First-principles data

1. clean Si(001)-2×1, band of the antisymmetric deformation of SiH3 bonded to Si (2 modes per cell) at the reacting site after the step SiH4(g) → SiH3* + H* (at the two atoms of one dimer (bare Si and bare Si)), 2.4 nm² cell: DFT (PBEsol) (remark: not checked against measurements; the product may have lower forms) infrared intensity per cell for polarization perpendicular to the surface 3.0 km/mol
2. Q³ α-cristobalite SiO2(101) surface (4.9 SiOH nm⁻²), band of the O-H stretch of OH bonded to Si (one mode per cell) at the reacting site after the step O-SiH2I* + H2O → O-SiH2(OH)* + HI (earlier: SiH2I2 binds at O-H and loses I as HI), 1.6 nm² supercell: DFT (PBEsol) (remark: not checked against measurements; the product may have lower forms) infrared intensity per cell for polarization perpendicular to the surface 6.9 km/mol